DFT results

The etch step (*O)2SiF2 + HF(g) + HF(g) → (*O)SiF3 + *OH + HF(g) (HF breaking the Si-O back bond, with a second HF as the proton's relay; once the site has reacted with 1 HF) on α-quartz SiO2(10-10) with 7.6 vicinal silanols per nm² (1.31 nm² cell) was studied in HSE06-D3(BJ)//r²SCAN+rVV10 with a ωB97M-V cluster correction (remark: not checked against measurements; a better way to the gas may need less), where its E_des of the gaseous product equals 0.24 eV.